Calculated properties

PET-OMat-S (machine-learned potential) gives Cd2HgSSe2 [P3m1] a bulk elastic modulus of 45 GPa.
r2SCAN+SOC gives the (001) facet of orthorhombic titanium tantalum germanide Ti2TaGe6 [C222, No. 21] (20.2 Å film) a vacuum work function of 4.14 eV.
DFT (r2SCAN) predicts that the (11-20) surface of KAgF6 [R-3m] (3.8 Å film) has a computed band gap Eg of 1.88 eV.
hybrid DFT (HSE06) predicts that Ti substituting for Mg in post-perovskite MgGeO3 [Cmcm] (1 in 6) (remark: doubtful: it includes the strain energy of another functional's geometry) has a substitution energy E_sub of 1.36 eV.
DFT (r2SCAN) predicts that a Mo dopant on a Mn site (MoMn) (11-fold site) in hexagonal manganese iron germanide Mn5FeGe3 [P63/mcm, No. 193] (1 in 20) has a mean density of states in a window of roughly ±0.4 eV centred on EF of 0.560 states/eV per atom, a spin polarization around the Fermi energy of -36.57 %, a total spin magnetic moment of the cell of 73.64 μB and a maximum local spin moment of 3.584 μB.
hybrid DFT (HSE06) predicts that a P dopant on a S site (PS) in trigonal lanthanum bismuth sulfide La3Bi2S [P-3m1, No. 164] (1 in 4) has a mean density of states in a window of roughly ±0.4 eV centred on EF of 0.267 states/eV per atom.
DFT-PBEsol predicts that a Cs dopant on a Ba site (CsBa) in orthorhombic barium phosphide Ba2P [Cmce, No. 64] (1 in 16) has a mean density of states in a window of roughly ±0.4 eV centred on EF of 0.634 states/eV per atom.
OFR2 gives Be substituting for Ge in Hf3Ge2 [P4/mbm] (1 in 12) a mean density of states in a window of roughly ±0.4 eV centred on EF of 0.678 states/eV per atom.